Computed values

According to HISS, O_i close to the Ge(001)–Al2O3 boundary (0.6 Å into the Ge from interface 2, the lower (001) face of Ge against Al2O3, bonded to 2 Ge at charge 0, bonded to 1 Al + 2 Ge at charge -2, Fermi level at the VBM of Ge, against O2 molecules) (remark: one site in one model; not converged with the cell's size; not checked against measurements) has a defect formation energy in charge state 0 of -2.44 eV.
At the PBEsol ΔSCF on HSE06 geometries level, an In atom (bonded to 5 O at 2.07 to 2.46 Å and 1 S at 2.68 Å; bonded to the added S; 0.9 Å into the amorphous HfO2 from the interface) at an O vacancy with added S (charge +6; 2.2 Å into the amorphous HfO2 from the interface) in a stack of all-amorphous HfO2-on-In2O3 stack (remark: atoms' shifts narrowly missed their lab check; one small model of the interface; includes a wider rearrangement of the stack; includes this model's interface dipole) shows an EB − ⟨EB⟩ for In 3d (average taken inside the amorphous In2O3 without the defect) of 0.89 eV, an initial-state term of the In 3d XPS chemical shift, measured from the mean peak position within the amorphous In2O3 layer of the model without the defect of 0.95 eV and a core-hole screening part of the indium 3d XPS peak shift from the mean position inside the defect-free amorphous In2O3 layer of -0.06 eV.
At the r²SCAN+rVV10 level, a slab model of the tetragonal ZrO2 (110) surface (P42/nmc, free-standing, 6 cation layers) (indexed in a 3.6 × 3.6 × 5.2 Å basis, double-sided HCl adsorption, 1 per side per 26 Å² cell) (remark: not checked against measurements; it may have no barrier to the lower form; sensitive to the arrangement of H; only metastable) shows a cation Bader charge averaged over cation layer 1 (layer 1 at the face with the higher vacuum level) of 2.62 e, a cation Bader charge averaged over cation layer 2 (layer 1 at the face with the higher vacuum level) of 2.68 e, a cation Bader charge averaged over cation layer 3 (layer 1 at the face with the higher vacuum level) of 2.68 e, a cation Bader charge averaged over cation layer 4 (layer 1 at the face with the higher vacuum level) of 2.69 e, a cation Bader charge averaged over cation layer 5 (layer 1 at the face with the higher vacuum level) of 2.67 e and a cation Bader charge averaged over cation layer 6 (layer 1 at the face with the higher vacuum level) of 2.62 e.
According to r²SCAN+rVV10, Ruddlesden-Popper Ba4Hf3O10 ((001) film at +2% biaxial strain, space group I4/mmm, the ideal Ruddlesden-Popper cell's axes a ≤ b) (remark: not checked against measurements; functionals give different space groups) has a lattice parameter a of 4.246 Å, a lattice parameter b of 4.246 Å, a unit-cell dimension c of 29.726 Å, a V/f.u. of 267.89 Å^3 and a mean metal–anion–metal bridging angle between octahedra of 179.2 °.
At the PBEsol level, 1L CuBiP2Se6 (CuInP2S6 prototype) (dipole-up state, relaxation started from a polar geometry) (remark: not checked against measurements; another form is lower than the polar one) shows a theoretical VBM–CBM gap of 1.27 eV.
According to HISS, interstitial O near the interface of SiO2 on the polar faces of GaN (3.0 Å into the GaN from interface 1, the Ga face, (0001), of GaN against SiO2, bonded to 4 Ga at charge +2, bonded to 3 Ga + 1 N at charge 0) (remark: one site in one model; includes a wider rearrangement of the stack; the defect moves or rebonds away from this site; the same calculation in HSE06 missed its lab check) has a U_eff = E(q+1) + E(q−1) − 2E(q) at q = +1 of 1.01 eV.
According to r²SCAN on r²SCAN+rVV10 geometries, one NH3 molecule in a-As2Se3 (remark: not checked against measurements; a learned potential made the glass; in some cells counted from a lower form of the glass) has a median over 5 cells of the minimum solution energy (relative to the free gas, negative if bound) of -0.36 eV.
At the RPBE level, Pb substituting for Au at the Σ7 (321)[-111] symmetric tilt grain boundary in fcc Au (one Pb atom per 0.32 nm² of boundary, pulled along its normal at 0 K with the lateral lattice held, 44-site bicrystal 5.1 Å across at its narrowest with boundaries 12 Å apart, strain counted from the clean bicrystal's length, tension positive) (remark: not fully relaxed) shows a normal stress σ at a strain of 15% of 3.5 GPa and a normal stress σ at a strain of 18% of 3.6 GPa.
At the HSE06 level, vanadium replacing Sb in orthorhombic Sb2Se3 (No. 62) (at the 4c position, 5 × Se at ⟨d⟩ = 2.84 Å) (remark: this method missed its lab check) shows a maximum stable charge state, q_max of 1 e.
At the rev-vdW-DF2 level, breakdown of CHCHCHCHCCHCH already adsorbed on rhodium (100) into CHCHCCHCH* and C2H2* shows a length of the breaking C-C bond at the TS of 1.90 Å, an abs(ν_imag) at the TS, rigid slab of 546 cm⁻¹, a total net Bader charge of the adsorbed species in the TS geometry of -0.78 e and a ZPVE correction to the forward barrier height of -0.11 eV.
At the r2SCAN level, F at a vacancy trap on the Al sublattice of Al3Ni2 (No. 164) (lowest-energy Al site, F coordinated by 2 Al, one Ni atom moved from its own sublattice to the Al sublattice) shows a shortest F-Al interatomic distance of 1.77 Å and an off-center displacement of F from the vacancy at the nearest ideal Ni site of 1.10 Å.
At the LDA level, Zn-Hf co-doped h-BN-like AlN (8.33% Zn, 8.33% Hf of cation sites), constrained to be planar (in-plane lattice fixed to that of wurtzite (0001) at -1% biaxial strain, one Al40Zn4Hf4N48 special quasirandom structure) (remark: not checked against measurements) shows a lattice parameter a of 3.112 Å and a cell length c of 4.529 Å.
According to PBEsol, the band of the O-H stretch of hydrogen-bonded OH bonded to Si (the higher in wavenumber of 2 such; one mode per cell) at the reacting site before the step O-H* + SiMe3(OMe) → O-SiMe2(OMe)* + CH4 on amorphous SiO2 slab bearing 4.1 OH per square nanometer of surface (in-plane cell area of 1.5 nm²) (remark: such values missed their lab check in r2SCAN+rVV10; one small patch, and a learned potential made the glass) has a ν̃_harm of 3335 cm⁻¹.
At the RPBE level, AlRu (No. 221) (tensile axis ∥ [210], all other σij = 0) shows a true stress at 15% tensile strain of 24.1 GPa.
At the r2SCAN level, Pb replacing Al (Pb_Al) in Al7BN8 (No. 8) (atomically ordered alloy, substitution at the 4b Wyckoff site, 4 neighbouring N atoms, average site–N distance 1.90 Å) shows a Q_Bader(Pb), q = +1 of 1.60 e, a Q_Bader(Pb), q = 0 of 1.20 e and a Q_Bader(Pb), q = -1 of 0.94 e.
According to transition-state theory on RPBE with r²SCAN+rVV10's prefactor, Os_1 on W(100) (remark: the same calculation in r2SCAN+rVV10 missed its lab check on barriers; the prefactor is assumed, and may be tenfold off) has a surface exchange rate per path for the adatom at 25 °C of 3.4e-17 s⁻¹, a surface exchange rate per path for the adatom at 100 °C of 2.1e-11 s⁻¹, a surface exchange rate per path for the adatom at 250 °C of 8e-05 s⁻¹ and a surface exchange rate per path for the adatom at 400 °C of 0.36 s⁻¹.
At the r2SCAN level, an O atom (bonded to 4 Zn; 3.93 Å from the defect) at interstitial H (charge +1; as a hydroxyl; nearest metals Zn at 2.4 Å, Ga at 2.5 Å, Zn at 2.6 Å, Ga at 2.6 Å and Zn at 2.8 Å) in amorphous gallium-zinc oxide (1:5 Ga:Zn) (remark: such values missed their lab check; a learned potential made the glass) shows a ¹⁷O quadrupole coupling C_Q (eQV_zz/h) of 1.82 MHz and a ηQ of 0.65.
At the rev-vdW-DF2 level, the reaction H2* + F* → HF* + H* on Ru/Si-terminated CsCl-type RuSi(110) precovered with 15.4 F per nm² (in-plane cell area 0.97 nm²) (remark: not checked against measurements; the surface itself rearranges; the layer rearranges into a lower form than its reference; an adsorbed state may be short-lived; the layer has a lower arrangement that the search missed; the search may have missed a lower arrangement of the layer; may include a further rebuilding of the surface; the layer is metastable) shows a ΔEr (each adsorbed species calculated separately) of -0.70 eV.
According to r²SCAN on r²SCAN+rVV10 geometries, a C atom (in a molecule with no bond to the surface; bonded to H, 2 C and Ru; one of 8 alike) of intact adsorbed Ru(EtCp)2 on amorphous HfO2 bearing 6.7 OH groups per square nanometer (areal coverage of 0.84 per square nanometer) (remark: one small patch, and a learned potential made the glass) has a Bader charge on C in the ground state of -0.15 e, an atoms-in-molecules (AIM) charge on C with the core vacancy present and its charge counted of -1.22 e, a gain in QTAIM electron population of the adsorbate due to the core hole (exaggerates the charge transfer) of 0.07 and a range of initial-state C 1s core-level shifts among like atoms (max − min) of 0.17 eV.
At the RPBE on rescaled r²SCAN geometries level, a free-standing [10-10] NW (diameter 0.65 nm) of Al3Pt2 (No. 164) (15 atoms per unit cell, composition Al9Pt6) (remark: partly reconstructed from the ideal cut) shows a Fermi-level DOS per atom of 0.525 states/(eV atom).
According to PBEsol (partly with r²SCAN force constants) + T-matrix and Boltzmann transport, Rh on C's site in 4H-SiC (P63mc) (4H polytype, quasi-cubic (k) C site, charge -1, Rh relaxed off the site, no free-carrier scattering, 1e20 defects/cm³, 300 K, relaxation-time approximation) (remark: the same calculation in r2SCAN missed its lab check on dopants that give free carriers; the defect's scattering is probably a little low; from a small supercell, whose images affect the defect strongly) has a frequency at which the cumulative κL reaches 50% of its total of 2.3 THz and a MFP at the 50% point of the phonon thermal conductivity accumulation function of 1100 nm.
According to HSE06, Cl on O's site in amorphous InGaZnO4 (at an O site originally bonded to Ga at 1.86 Å, Zn at 1.97 Å, In at 2.21 Å) (remark: a learned potential made the glass; not checked against measurements; one site in one model; includes a lasting rearrangement of the glass) has a Fermi level, counted upwards from the conduction band minimum, at which the ion takes two electrons and parts into a neutral O vacancy and a distant ion (charge +1) of 0.43 eV.
At the LAK on r²SCAN geometries level, an O atom (bonded to 4 In at 2.16 to 2.25 Å) in amorphous In-Ga-Zn-O (In:Ga:Zn = 3:2:1) (melt-quench model no. 4, without defects) (remark: such values missed their lab check; a learned potential made the glass) shows a ¹⁷O quadrupole coupling C_Q (eQV_zz/h) of 2.94 MHz.
At the rev-vdW-DF2 level, the reaction Pt(CH3)2(CO)2(g) → Pt(s) + 3/2 C(s) + CO2(g) + 3/2 CH4(g) (remark: this method missed its lab check, putting depositions too far uphill) shows a reaction energy (electronic) of -2.82 eV, a reaction free energy at 200 °C with each gas at 1 bar of -3.36 eV, a reaction free energy at 300 °C with each gas at 1 bar of -3.47 eV and a reaction free energy at 400 °C with each gas at 1 bar of -3.57 eV.